DFT results

Bh CoPt(11-20), 5.4 Å film | PBEsol | DOS within ~0.2 eV of E_F: 1.450 states/eV per atom | spin polarisation near the Fermi level: -72.08 % | max. atomic spin moment m_s: 2.028 μB